First-principles data

interstitial nitrogen near the interface between amorphous Al₂O₃ and the underlying amorphous InGaZnO₄, 1.1 Å into the amorphous InGaZnO4 from interface 1, bonded to 1 Ga + 2 O at charge +3, bonded to 1 Al + 1 Ga + 1 O + 1 Zn at charge -1
functional: HSE
remark: one site in one model; one charge is only metastable; the glass itself may hold the carrier; this method missed its lab check
(0/-1) charge transition level above the a-InGaZnO₄ VBM: 2.63 eV
depth of the (0/-1) defect level below the conduction band edge of amorphous InGaZnO₄: 0.00 eV
(0/-1) charge transition level above the a-Al₂O₃ VBM: 2.23 eV
depth of the (0/-1) defect level below the conduction band edge of amorphous Al₂O₃: 3.21 eV

Zn_Hf near the a-HfO₂/a-InGaZnO₄ interface, 1.3 Å into the amorphous HfO2 from interface 2, at a site bonded to 6 O
functional: TASK
remark: one site in one model; a metastable level in HSE06; the glass itself may hold the carrier; the same calculation in HSE06 missed its lab check
(-1/-2) charge transition level above the a-InGaZnO₄ VBM: 0.94 eV

interstitial Zn near the amorphous-SiO₂-on-amorphous-InGaZnO₄ interface (model 2), 0.7 Å into the amorphous SiO2 from interface 1, bonded to 4 O at charge +2, bonded to 4 O at charge 0
functional: TASK
remark: one site in one model; a metastable level in HSE06; includes a wider rearrangement of the stack; the same calculation in HSE06 missed its lab check
(+1/0) charge transition level above the a-InGaZnO₄ VBM: 1.32 eV